First-principles data

4H-silicon carbide (space group P63mc), substitutional N impurity at the C site adjacent to a substitutional O impurity at the C site, hk configuration on the C sublattice, M = 1 μB (q = 0) and 0 μB (q = -1), metastable geometry in the 0 charge state
functional: DD-r²SCAN
remark: one charge is never the lowest (negative U); it has rearranged away from the named sites
configuration coordinate displacement ΔQ for the 0/-1 transition: 4.50 amu^½ Å
largest shift in atomic position between the relaxed 0 and -1 charge states: 0.90 Å